Simulation summary

Crystal; System; Functional; Remark; Isotropic C-13 hyperfine coupling of the atom with the most spin (charge state -3) [MHz]
near-interface V_Si at SiO₂/4H-SiC(11̄00); 1.1 Å into the 4H-SiC from interface 2, at a site bonded to 3 C + 1 O; DFT-HSE06; "one site in one model; its rebonding leaves an atom further out short of a bond; this method missed its lab check"; 58.1